DFT results

According to r²SCAN+rVV10, a surface Mo atom (bonded to O and 10 Mo, and to O of the adsorbate; 1.1 Å below the adsorbate-free surface's top heavy atom; one of 3 alike) beside reacted Ti(OiPr)4 (split into C9H21O3Ti (on Mo and O) and C3H7O (on Mo)) on Mo(110) surface with a 1/2 ML (2×1) oxygen overlayer in threefold sites (0.55 nm⁻² coverage) (remark: other products may be lower) has a Mo–O bond length of 2.05 Å, a smallest bond length d(Mo–Mo) of 2.61 Å, a largest bonded Mo–Mo distance of 3.17 Å and a Mo(surface)-O(adsorbate) bond distance of 2.11 Å.